## wurtzite GaN with Ca on 12.5% of the cation sites and Hf on 12.5% of the cation sites, stress-free, one quasi-random Ga36Ca6Hf6N48 cell
HSE06 hybrid DFT results
remark: not checked against measurements
static dielectric constant perpendicular to c at fixed strain: 10.37
static dielectric constant parallel to c at constant strain, ε_∥^S: 12.35

## fluorinated (-111) surface of monoclinic ZrO2 with 18.0 F atoms per nm², ligand transfer F* + BCl3 → Cl* + BFCl2, which hands Cl to a top Zr atom (originally bonded to 5 F and 3 O), 1.33 nm² cell
r²SCAN+rVV10 results
remark: this method missed its lab check on barriers; a higher saddle may lie on the way; includes a rearrangement after desorption; the starting site has a lower form; the surface is metastable, as it has a lower form
maximum energy climb along the path through desorption, from any state to a later one: 0.45 eV

## amorphous Ta2O5 with 4.7 OH per 100 Å² of surface, reaction O-H* + MoO2(acac)2 → O-MoO(OH)(acac)2* (MoO2(acac)2 = bis(acetylacetonato)dioxomolybdenum), 1.27 nm² cell, gas at 10 Pa
transition-state theory on ωB97M-V//r²SCAN+rVV10 results
remark: r2SCAN+rVV10 missed its lab check on sticking probabilities; one patch of a glass that a learned potential made; the product can fall back, so it assumes a further step that takes 1 s; the slab has a lower form; with estimated vibrations
log10 of the site-normalised net rate (s⁻¹) at 150 °C, parallel reactions not considered: -13.0
log10 of the site-normalised net rate (s⁻¹) at 250 °C, parallel reactions not considered: -10.9
log10 of the site-normalised net rate (s⁻¹) at 350 °C, parallel reactions not considered: -11.7
log10 of the site-normalised net rate (s⁻¹) at 450 °C, parallel reactions not considered: -12.6

## Li+Zr co-substituted GaN in the zinc blende structure (cation site fractions: Li 4.17%, Zr 8.33%), stress-free, one quasi-random Ga42Zr4Li2N48 cell
r²SCAN+rVV10 results
effective coordination number (ECN) of Ga: 3.9
mean interatomic distance from Ga to its bonded neighbors: 1.948 Å
effective coordination number (ECN) of Li: 3.9
mean interatomic distance from Li to its bonded neighbors: 2.044 Å
effective coordination number (ECN) of Zr: 4.0
mean interatomic distance from Zr to its bonded neighbors: 2.055 Å